Simulation summary

Within PW91, Ta2NbC3 (I4/mmm) (+1.5% shear strain between [100] and [001]) is found to have a calculated band gap of 0.0 eV.
Within r²SCAN, ScTiN2 (P4/mmm) is found to have a calculated band gap of 0.0 eV.